r2SCAN run on Cs2Cu2TiSe4 in P42/mcm finished: reaction energy ΔE_rxn for decomposition releasing Se(s) = 1.24 eV per Se atom, weight loss as selenium in the first decomposition step = 10.4 %